Calculated properties

Compound  Case  Functional  Remark  log10(k_rev/s⁻¹) at 250 °C
OH-terminated monoclinic HfO2(-111) (2.3 terminal and 2.3 bridging OH nm⁻²)  reaction [C4H9S]* + HfCl4 → Cl* + [C4H9S]HfCl3* at a full inhibitor layer of butanethiol (bound by BuSH + OH* → C4H9S* + H2O; 3.8 per nm²), 1.31 nm² surface unit cell, gas-phase pressure of 10 Pa  transition-state theory on HSE06-D3(BJ)//r2SCAN+rVV10  not checked against measurements; from a constrained structure, not a true saddle; in the adsorbed product the ligand only bridges to the surface; the top may be a constrained point on the way into the layer; the top of the way in, as none of the reaction's own was located; with estimated vibrations  -1.8